First-principles data

According to Boltzmann equation in r²SCAN+U, trigonal CuBe2CrO4 [P-3m1] (temperature: 300) has a mean phonon Γ/ω at room temperature (r2SCAN+U BTE) of 0.40 % and a proportion of κ_lat due to intermode phonon tunnelling at room temperature (Boltzmann transport, r²SCAN+U) of 0.25 %.
According to Boltzmann equation in r²SCAN+U, orthorhombic BiMnAuO5 [Pbam] (temperature: 300) has a mean phonon Γ/ω at room temperature (r2SCAN+U BTE) of 1.50 % and a proportion of κ_lat due to intermode phonon tunnelling at room temperature (Boltzmann transport, r²SCAN+U) of 7.16 %.
According to Boltzmann equation in r²SCAN+U, tetragonal Mg4VO5 [I4/m] (temperature: 300, grain: 20) has a mean phonon Γ/ω at room temperature (r2SCAN+U BTE) of 0.67 % and a proportion of κ_lat due to intermode phonon tunnelling at room temperature (Boltzmann transport, r²SCAN+U) of 1.65 %.
According to Boltzmann equation in r²SCAN+U, tetragonal MgNiO2 [P4/mmm] (temperature: 300, grain: 20) has a mean phonon Γ/ω at room temperature (r2SCAN+U BTE) of 0.99 % and a proportion of κ_lat due to intermode phonon tunnelling at room temperature (Boltzmann transport, r²SCAN+U) of 0.52 %.
According to Boltzmann equation in r²SCAN+U, orthorhombic Cs5NiO4 [Pbca] (temperature: 300) has a mean phonon Γ/ω at room temperature (r2SCAN+U BTE) of 18.94 %.
According to Boltzmann equation in r²SCAN+U, NiCr2O7 [P21/c] (temperature: 300) has a mean phonon Γ/ω at room temperature (r2SCAN+U BTE) of 3.35 % and a proportion of κ_lat due to intermode phonon tunnelling at room temperature (Boltzmann transport, r²SCAN+U) of 27.92 %.
At the Boltzmann equation in r²SCAN+U level, monoclinic Cu3PdO3 [C2/c] (temperature: 300) shows a mean phonon Γ/ω at room temperature (r2SCAN+U BTE) of 0.92 % and a proportion of κ_lat due to intermode phonon tunnelling at room temperature (Boltzmann transport, r²SCAN+U) of 1.71 %.
According to Boltzmann equation in r²SCAN+U, monoclinic HfMoO4 [C2/m] (temperature: 300) has a mean phonon Γ/ω at room temperature (r2SCAN+U BTE) of 1.33 % and a proportion of κ_lat due to intermode phonon tunnelling at room temperature (Boltzmann transport, r²SCAN+U) of 1.09 %.
At the Boltzmann equation in r²SCAN+U level, orthorhombic MgFeF4 [Cmmm] (temperature: 300) shows a mean phonon Γ/ω at room temperature (r2SCAN+U BTE) of 2.30 % and a proportion of κ_lat due to intermode phonon tunnelling at room temperature (Boltzmann transport, r²SCAN+U) of 4.00 %.
According to Boltzmann equation in r²SCAN+U, triclinic Tl4TiSnO6 [P-1] has a mean phonon Γ/ω at room temperature (r2SCAN+U BTE) of 16.6 %.
At the Boltzmann equation in r²SCAN+U level, cubic Ni(NO3)2 [Pa-3] (temperature: 300) shows a mean phonon Γ/ω at room temperature (r2SCAN+U BTE) of 3.80 % and a proportion of κ_lat due to intermode phonon tunnelling at room temperature (Boltzmann transport, r²SCAN+U) of 23.00 %.
At the Boltzmann equation in r²SCAN+U level, rhombohedral CuCmO2 [R-3m] (temperature: 300, grain: 50) shows a mean phonon Γ/ω at room temperature (r2SCAN+U BTE) of 4.20 % and a proportion of κ_lat due to intermode phonon tunnelling at room temperature (Boltzmann transport, r²SCAN+U) of 2.91 %.